DFT results

DFT (r2SCAN) run on Ac6PtI10 [P-1], (010) surface (remark: on (010), next to Ac and Pt) finished: energy of H2's fragments side by side in r2SCAN = -0.56 eV
DFT (r2SCAN) run on Cu2NiSn(110) surface [F-43m] (remark: on (110), next to Cu and Ni) finished: energy of H2's fragments side by side in r2SCAN = -0.50 eV
DFT (r2SCAN) run on Heusler Cu2InTi(110) surface (remark: on (110), nearest to Cu) finished: energy of H2's fragments side by side in r2SCAN = -0.80 eV
DFT (r2SCAN) run on Ba8Bi2O11(001) surface [P-1] (remark: on (001), next to Ba, Bi and O) finished: energy of H2's fragments side by side in r2SCAN = -0.57 eV